Simulation summary

C adlayer on the Ir(100) surface, periodic surface cell of 1.19 square nanometres
functional: rev-vdW-DF2
remark: the surface itself rearranges
work function (10.1 per nm²): 5.32 eV
mean Bader charge per adsorbate (10.1 per nm²): -0.55 e
work function (15.1 per nm²): 5.46 eV
mean Bader charge per adsorbate (15.1 per nm²): -0.50 e